non-crystalline InGaZnO₄, Ga atom (bonded to 5 O; 3.42 Å from the defect) at an O vacancy (charge +2; the missing O was bonded to 3 In and 1 Zn; nearest metals In at 2.2 Å, In at 2.4 Å, Zn at 2.5 Å, In at 2.5 Å and Zn at 3.1 Å) | HSE06 on r2SCAN geometries (remark: such values missed their lab check; a learned potential made the glass) | quadrupole coupling C_Q of ⁷¹Ga: -23.4 MHz